DFT results

Pd13Si2 (P-1) by DFT-PBEsol → compression modulus 189 GPa
HfNbInC (P-3m1, #164), (11-20) face, slab thickness = 4.8 Å by DFT-r2SCAN → surface energy γ 2.2 J/m^2
TaMn2Si (Fm-3m, #225), germanium incorporated on the silicon sublattice (GeSi), 1 in every 8 substituted by DFT-PBEsol → unit-cell edge length a 5.818 Å, average distance from the dopant site to its 8 nearest neighbors 2.542 Å, atomic volume change ΔΩ/Ω_0 0.488 %
Sr2Pt3AgAl4 (P-4m2, #115), lanthanum incorporated on the strontium sublattice (LaSr), 1 in every 8 substituted by DFT-PBEsol → substitution energy E_sub -0.6 eV
Ba3In3Ga2 (P6_3/mmc, #194), neutral indium on the gallium site (InGa), 32-atom cell, chemical potentials of the pure elements by DFT-r2SCAN → defect formation energy -0.2 eV
ScZnSn (Pnma, #62), (010) face, slab thickness = 8.6 Å by vdW-DF2 → DOS within ~0.2 eV of E_F 0.685 states/eV per atom
ZrNb5N6 (P-6m2, #187) by HSEsol → DOS within ~0.4 eV of E_F 0.176 states/eV per atom
KBaSb (P31m, #157), neutral vacant barium site (VBa), 27-atom host supercell by DFT (LDA) (remark: doubtful: the moment doesn't fit the electron count, so bands are partly filled on this k-mesh) → total magnetic moment per cell 0.997 μ_B, maximum site-projected spin moment 0.128 μ_B
Ga3Al2NP4 (Cm, #8), (010) face, slab thickness = 5.6 Å by DFT-r2SCAN → surface energy γ 1.0 J/m^2
Y2Pt6Si (C2/m, #12), (001) face, slab thickness = 11.7 Å by vdW-DF3-opt1 → DOS within ~0.2 eV of E_F 0.410 states/eV per atom
Ag9Cu (P4/m), (110) surface, 13.5 Å film by DFT-HSE06 → theoretical energy gap 0.0 eV
HfZr2 (P6/mmm, #191), (10-10) face, slab thickness = 17.1 Å by rMS-RPBEl (remark: doubtful: it includes the strain energy of another functional's geometry) → surface energy γ 2.0 J/m^2